Simulation summary

Compound	Case	Functional	Remark	q for E$_{VBM}$ ≤ E$_{F}$ ≤ E$_{CBM}$ in a-In$_{3}$GaZn$_{2}$O$_{8}$ [e]
interstitial H near the a-Al$_{2}$O$_{3}$/a-In$_{3}$GaZn$_{2}$O$_{8}$ interface	z = 3.3 Å into a-In$_{3}$GaZn$_{2}$O$_{8}$ (z = 0 at interface 2), nearest bonded atoms 1 O at q = +1, 1 In and 1 Zn at q = -1	HISS	one site in one model; shallow levels aren't counted	1
substitutional titanium (Ti_In) near the interface in an amorphous HfO$_{2}$-on-In$_{3}$GaZn$_{2}$O$_{8}$ stack, both layers amorphous	distance from interface 1 into the amorphous In$_{3}$GaZn$_{2}$O$_{8}$: 3.1 Å	HISS	one site in one model; shallow levels aren't counted	1